proton bound to O at the head-to-tail 90° domain wall on (011) in polar orthorhombic (Pca21) Hf0.5Zr0.5O2, a twin that exchanges b and c, by the operation (a,c,b), cations ordered in planes that alternate along a, charge +1, defect at (0.25, 0.75, 0.75) of the non-polar parent's cell, 3-fold O site, one defect per 75 Å² of wall, wall moving with oxygen staying in its cation tetrahedron by LDA on r2SCAN+rVV10 geometries (remark: not checked against measurements) -> clean-wall barrier for an equal wall area 0.088 eV
Fe_Ti–V_O at the 180° (100) DW in t-BaTiO3, SrTiO3-clamped a and b, pair at (0.5, 0.5, 0.5) and (0.5, 0, 0.5) of nonpolar parent cell, total charge +1, DW area 65 Å²/pair, moving DW kept flat by r2SCAN on r2SCAN+rVV10 geometries (remark: not checked against measurements; sensitive to the k-mesh) -> clean-wall barrier for an equal wall area 0.312 eV